Calculated properties

## WN (10-10) (P-6m2)/AlInN2 (010) (Pmc21) [wurtzite (10-10)] stack
r²SCAN+rVV10 results
shortest interatomic distance across the interface: 1.83 Å
dipole-induced potential shift at the interface: 1.48 eV

## MoN (11-20) (P63mc)/Li2O (111) (Fm-3m) stack
r²SCAN+rVV10 results
shortest interatomic distance across the interface: 1.87 Å
dipole-induced potential shift at the interface: 2.95 eV

## Pm-3m NbO(100) on P4/nmm NdOCl(001)
r²SCAN+rVV10 results
shortest interatomic distance across the interface: 2.75 Å
dipole-induced potential shift at the interface: 0.42 eV

## LiZn (110) (Fd-3m)/Y3GaO6 (110) (Cmc21) stack
r²SCAN+rVV10 results
shortest interatomic distance across the interface: 1.87 Å
dipole-induced potential shift at the interface: 1.87 eV